Simulation summary

| crystal | space group | theory | remark | highest-frequency Γ mode without LO–TO splitting [cm⁻¹] |
|---|---|---|---|---|
| tetragonal In2HgPt3 | P4/mmm | GGA-PBEsol | without LO-TO splitting | 163 |
| C15 Co2Zr | Fd-3m | DFT-LDA | without LO-TO splitting | 326 |
| rhombohedral InNa3Cl6 | R3 | PET-OMat-S (machine-learned potential) | without LO-TO splitting | 253 |
| rhombohedral Pb2NiPtO6 | R3 | PET-OMat-S (machine-learned potential) | without LO-TO splitting | 567 |
| orthorhombic Sc3YBN5 | Imm2 | MACE-MPA-0 (machine-learned potential) | without LO-TO splitting | 642 |
| tetragonal Au4SrSb4 | I4/m | PET-MAD-S 1.6 (machine-learned potential) | without LO-TO splitting | 179 |
| UAsTe | P4/nmm | MACE-MPA-0 (machine-learned potential) | without LO-TO splitting | 161 |
| monoclinic In3YLa2Te6 | C2/m | SevenNet-0 (machine-learned potential) | without LO-TO splitting | 134 |
| hexagonal NiTiGe | P-62m | PET-OMat-S (machine-learned potential) | without LO-TO splitting | 300 |
| triclinic OsMo2Te4 | P-1 | PET-OMat-S (machine-learned potential) | without LO-TO splitting | 274 |
| monoclinic NbSCl2 | C2 | PET-OMAD-S+D3(BJ) (machine-learned potential) | without LO-TO splitting | 420 |
| trigonal ordered CsLaS0.5Se1.5 | P3m1 | r2SCAN meta-GGA | without LO-TO splitting | 232 |
| tetragonal Nb2BiInO8 | I-4 | CHGNet 0.3.0+D3(BJ) (machine-learned potential) | without LO-TO splitting | 796 |
| hexagonal GaZnTi | P6_3/mmc | DFT-LDA | without LO-TO splitting | 276 |
| Sc2TiAs3 | P-3m1 | MACE-MPA-0 (machine-learned potential) | without LO-TO splitting | 256 |
| Mn2Ag3Al | P4mm | PET-OMat-S (machine-learned potential) | without LO-TO splitting | 271 |